{"formula": "(11-28)-oriented BCa3O3Sb surface", "sg": "P6_3/mmc, #194", "xc": "r2SCAN+rVV10", "remark": "about 1.2 eV less on a face of like energy", "semilocal EA [eV]": 1.74, "ionization potential (semilocal DFT) [eV]": 4.26}